{"compound": "rutile SnO2", "system": "H–N complex (H_i–N_O), in its lowest form at each charge", "method": "DFT-r2SCAN", "remark": "not checked against measurements", "lowest principal value of the elastic dipole (positive if it expands the crystal) (charge 0) [eV]": 2.9, "middle principal value of the elastic dipole (positive if it expands the crystal) (charge 0) [eV]": 4.1, "highest principal value of the elastic dipole (positive if it expands the crystal) (charge 0) [eV]": 6.8}
{"compound": "polar orthorhombic (Pca21) HfO2 with Al on 6.25% of the cation sites and compensating vacancies on 1.56% of the O sites, with the dopants filling adjacent cation planes in turn, normal to the polar phase's b axis", "system": "stress-free, Hf30Al2O63 cell, lowest unconstrained path found for polarization reversal in 32 formula units", "method": "r2SCAN+rVV10", "remark": "not checked against measurements", "switching barrier [meV per formula unit]": 22.0}
{"compound": "amorphous In-Ga-Zn oxide (In:Ga:Zn = 2:1:3)", "system": "O atom (bonded to 1 In and 3 Zn; 3.28 Å from the defect) at interstitial H (charge +1; as a hydroxyl; nearest metals Zn at 2.3 Å, In at 2.3 Å, Zn at 2.4 Å, Ga at 2.7 Å and Zn at 3.0 Å)", "method": "LAK on r2SCAN geometries", "remark": "such values missed their lab check; a learned potential made the glass", "quadrupole coupling C_Q of ¹⁷O [MHz]": -2.55}
{"compound": "SiC", "space_group": "F-43m", "system": "N substituting for Si at the (110) antiphase boundary, after sliding sideways from the ideal structure, charge +1", "method": "PBEsol on r2SCAN geometries", "remark": "not checked against measurements; the reference site may not be converged", "segregation energy (on the site nearest the fault plane, negative if bound) [eV]": -2.737}
{"compound": "bare TiN(100)", "system": "reaction [C5H7O2]* + MoCl5 → Cl* + [C5H7O2]MoCl4* at a full inhibitor layer of acetylacetone (enol) (bound by Hacac → C5H7O2* + ½ H2; 3.4 per nm²), 1.78 nm² cell", "method": "optB88-vdW//r2SCAN+rVV10", "remark": "not checked against measurements; other bonds change too", "reaction energy (from the separated reactants to the adsorbed products) [eV]": -1.25}
{"compound": "gas-phase electron-impact dissociative ionization SiCl3(OH) + e⁻ → Cl⁺ + SiCl2(OH) + 2e⁻", "method": "ωB97M-V//ωB97X-D3(BJ)", "remark": "not checked against measurements", "thermochemical threshold energy at 0 K [eV]": 17.85}
{"compound": "amorphous oxide with a metal composition of In:Ga:Zn = 1:3:2", "system": "O atom (neighbours Ga at 1.86 Å (which has 5 O), Ga at 1.89 Å (4 O), Zn at 2.02 Å (4 O); 2.46 Å from the defect) at interstitial H (charge 0; as H on metal; nearest metals Zn at 1.8 Å, Ga at 2.4 Å, Ga at 2.6 Å, Ga at 3.1 Å and Ga at 3.3 Å)", "method": "LAK on r2SCAN geometries", "remark": "a learned potential made the glass; this form is never the stable one in HSE06", "isotropic ¹⁷O hyperfine coupling [MHz]": -31.5, "principal ¹⁷O hyperfine value (smallest in size) [MHz]": -22.4, "principal ¹⁷O hyperfine value (middle in size) [MHz]": -22.5, "principal ¹⁷O hyperfine value (largest in size) [MHz]": -49.5}
{"compound": "amorphous In-Ga-Zn oxide (In:Ga:Zn = 4:1:1)", "system": "O atom (bonded to 2 In and 2 Zn at 1.94 to 2.19 Å), defect-free, quenched sample 2", "method": "LAK on r2SCAN geometries", "remark": "such values missed their lab check; a learned potential made the glass", "quadrupole coupling C_Q of ¹⁷O [MHz]": -2.95}